When interstitial Ta in alpha-Al2O3 in R-3c (charge 0, spin 1/2, about C1 symmetry, nucleus: O with 3 Al at 1.81 to 1.93 Å and 1 Ta at 2.18 Å, 2.18 Å from the atom with the most spin) is calculated with DFT-HSE06, the ¹⁷O principal hyperfine coupling constant (smallest in magnitude) is 3.67 MHz, the ¹⁷O principal hyperfine coupling constant (middle by magnitude) is 5.43 MHz, the largest-magnitude principal value of the ¹⁷O hyperfine tensor is -10.8 MHz and the core-polarization contribution to the ¹⁷O isotropic hyperfine coupling constant is 2.78 MHz.
We ran DFT-HSE06 on the C_O–Sc_Hf center in monoclinic HfO2 (charge 0, spin 1/2, on the O site with 3 Hf at a mean 2.08 Å, about C1 symmetry, nucleus: O with 3 Hf at 2.04 to 2.11 Å, 2.73 Å from the atom with the most spin) and found that its ¹⁷O principal hyperfine coupling constant (smallest in magnitude) is -6.50 MHz, its ¹⁷O principal hyperfine coupling constant (middle by magnitude) is -6.68 MHz, its largest-magnitude principal value of the ¹⁷O hyperfine tensor is -25.2 MHz and its core-polarization contribution to the ¹⁷O isotropic hyperfine coupling constant is 4.96 MHz.
We ran DFT-HSE06 on the La_Zr–V_O center in monoclinic ZrO2 in #14 (charge 0, spin 1/2, on the O site with 3 Zr at a mean 2.09 Å, about C1 symmetry, nucleus: O with 4 Zr at 2.16 to 2.31 Å, 5.65 Å from the atom with the most spin) and found that its ¹⁷O principal hyperfine coupling constant (smallest in magnitude) is -16.2 MHz, its ¹⁷O principal hyperfine coupling constant (middle by magnitude) is -16.3 MHz, its largest-magnitude principal value of the ¹⁷O hyperfine tensor is -21.8 MHz and its core-polarization contribution to the ¹⁷O isotropic hyperfine coupling constant is 1.15 MHz.
We ran DFT-HSE06 on the F_O–N_O center in bixbyite Y2O3 (charge +1, spin 1/2, about C1 symmetry, nucleus: O with 4 Y at 2.21 to 2.34 Å, 4.64 Å from the atom with the most spin) and found that its ¹⁷O principal hyperfine coupling constant (smallest in magnitude) is -3.24 MHz, its ¹⁷O principal hyperfine coupling constant (middle by magnitude) is -3.27 MHz, its largest-magnitude principal value of the ¹⁷O hyperfine tensor is -10.6 MHz and its core-polarization contribution to the ¹⁷O isotropic hyperfine coupling constant is 1.98 MHz.
We ran DFT-HSE06 on Ti_Hf in tetragonal HfSiO4 in #141 (charge -2, spin 1, about Cs symmetry, nucleus: O with 1 Si at 1.59 Å, 1 Hf at 2.00 Å and 1 Ti at 2.71 Å, 2.71 Å from the atom with the most spin) and found that its ¹⁷O principal hyperfine coupling constant (smallest in magnitude) is -13.8 MHz, its ¹⁷O principal hyperfine coupling constant (middle by magnitude) is -13.9 MHz, its largest-magnitude principal value of the ¹⁷O hyperfine tensor is -18.3 MHz and its core-polarization contribution to the ¹⁷O isotropic hyperfine coupling constant is 0.67 MHz.
We ran DFT-HSE06 on the Ag_Zn–N_O center in ZnO (charge +2, spin 1, about Cs symmetry, nucleus: O with 4 Zn at 1.90 to 2.01 Å, 2.86 Å from the atom with the most spin, mean of 2 alike) and found that its ¹⁷O principal hyperfine coupling constant (smallest in magnitude) is -2.48 MHz, its ¹⁷O principal hyperfine coupling constant (middle by magnitude) is -2.98 MHz, its largest-magnitude principal value of the ¹⁷O hyperfine tensor is -7.68 MHz and its core-polarization contribution to the ¹⁷O isotropic hyperfine coupling constant is 1.28 MHz.